First-principles data

## hexagonal PbTa₂S₃ in No. 187
r2SCAN meta-GGA results
volume per atom: 19.8 Å³ per atom

## monoclinic Mg₂Cr₅S₇ in No. 8
r2SCAN meta-GGA results
total magnetic moment per atom: 0.00 μB/atom

## Ba2BiFeO6 in R-3m
r2SCAN+U results
total magnetic moment per atom: 0.00 μB/atom

## monoclinic ordered In₀.₅Ga₀.₅Te in No. 12
DD-r2SCANH with spin-orbit coupling results
calculated VBM–CBM gap: 1.11 eV

## monoclinic NaClO₂ in No. 15
DFT (PBE) results
bulk elastic modulus: 20 GPa

## tetragonal CaCdO₂ in No. 141
HSE06 hybrid DFT results
total magnetic moment per atom: 0.00 μB/atom

## monoclinic CsSb₃F₁₀ in No. 12
r2SCAN+rVV10 results
volume per atom: 19.0 Å³ per atom

## triclinic La₂YNiO₆ in No. 2
the learned potential PET-OMATPES, at its own relaxed structure and not DFT's results
equilibrium volume predicted by a machine-learned interatomic potential: 14.49 Å³ per atom
energy of formation from structural optimisation using only a machine-learning force field: -3.042 eV/atom
energy relative to competing phases after MLIP-only relaxation: 103 meV per atom